First-principles data

[DFT (r2SCAN)] Ni2MgSb in Fm-3m, Pd substituting for Ni, 1 in 16: ΔE_sub = -0.6 eV
[DFT (LDA)] InCuNi2(100) surface in I-4m2, 9.3 Å film: computed energy band gap = 0.0 eV
[DFT (r2SCAN)] Ga3InPAs3(010) surface in P1, 6.0 Å film: IP = 5.3 eV
[HSE12s] CuNi5(110) surface in P4/mmm, 3.5 Å film (remark: doubtful: it includes the strain energy of another functional's geometry): E_surf = 0.8 J m-2
[DFT (LDA)] Y2PtNiC in P4/mmm, Au substituting for Ni, 1 in 6: density of states within about 0.4 eV of the Fermi energy = 0.499 states/eV per atom
[PET-OMat-S (machine-learned potential)] YPd2ZnGa2 in P-3m1: formation energy from the elements = -0.7 eV atom⁻¹
[BEEF-vdW] Mo4TaSe10 in P1, Sb substituting for Mo (site 3 of 4), 1 in 8 (remark: doubtful: it includes the strain energy of another functional's geometry): ΔE_sub = 3.2 eV
[hybrid DFT (HSE06)] Mo13V2(001) surface in P-1, 12.7 Å film: electron work function = 3.7 eV
[DFT (r2SCAN)] Mn2ErGe2(100) surface in I4/mmm, 7.8 Å film (remark: doubtful: the cell isn't fully relaxed): net magnetic moment μ = 2.2 μB/atom
[DFT (r2SCAN)] SrCo3B2 in P6/mmm, neutral Co vacancy, 36-atom cell: density of states within about 0.4 eV of the Fermi energy = 0.417 states/eV per atom
[MS-B86bl] PtPdSi4 in R-3m, (11-20) surface, 6.1 Å film: electron work function = 4.9 eV
[r2SCAN+D3(BJ)-ATM] InCu2Ag2(10-11) surface in R-3m, 5.0 Å film (remark: doubtful): electron work function = 4.2 eV
[DFT (LDA)] Al5Cu2CoRu2 in P4mm: density of states within about 0.4 eV of the Fermi energy = 0.443 states/eV per atom, maximum local spin moment = 0.003 μ_B
[EAM (force field)] Ni4PtPd4Co4 in I4/m: Debye temperature from elastic constants = 312.0 K
[HSE06+D3(BJ)] TiPt2S2Se4 in P-3m1, I substituting for Se (site 1 of 2), 1 in 16 (remark: doubtful: it includes the strain energy of another functional's geometry): ΔE_sub = 0.8 eV
[r2SCAN+rVV10] MnKSbI6(11-20) surface in P312, 11.3 Å film: net magnetic moment μ = 0.6 μB/atom
[DFT-PBEsol] Al5Ga2Sb7 in I-4m2, neutral Sb vacancy defect (site 1 of 4), 28-atom cell, from the pure elements: defect formation energy = 2.6 eV
[DFT (r2SCAN)] SnHgEuS4 in Ama2, neutral Eu vacancy defect, 28-atom cell, from the pure elements: defect formation energy = 5.9 eV
[hybrid DFT (HSE06)] triclinic thallium antimony sulfide, Te substituting for S (site 4 of 4), 1 in 16 (remark: doubtful: it includes the strain energy of another functional's geometry): ΔE_sub = 0.5 eV
[SG4] GaInCu2S4 in I-42m: G_H = 29.53 GPa, Hill Young's modulus E_H = 79.14 GPa, elastic stiffness coefficient c11 = 107.2 GPa, elastic stiffness coefficient c12 = 73.37 GPa
[DFT-PBEsol] HfAs in Cmcm, (001) surface, 4.4 Å film: E_surf = 1.4 J m-2
[DFT-PBEsol] NiMg2O3(11-20) surface in P-3m1, 4.5 Å film: maximum local spin moment = 1.126 μ_B
[DD-r2SCANH] RbIn5S8 in C2/m, As substituting for S (site 4 of 4), 1 in 16: computed energy gap between occupied and unoccupied states = 1.336 eV, net spin magnetic moment per cell = 1 μ_B, maximum local spin moment = 0.404 μ_B
[DFT (LDA)] D1a Ni4Mo: density of states within about 0.2 eV of the Fermi energy = 1.027 states/eV per atom